Calculated properties

| compound | space group | case | theory | p-type PF_max (AMSET, best axis, 300 K) [μW/(cm K²)] | figure of merit zT at room temperature and optimal hole doping, using an assumed value of κl |
|---|---|---|---|---|---|
| boron nitride (BN) | P6_3/mmc | temperature: 300, bands: hse06, carriers: holes, doping: 19 | AMSET (r²SCAN's bands fitted to HSE06's, with spin-orbit coupling) | 91.7 | 1.25 |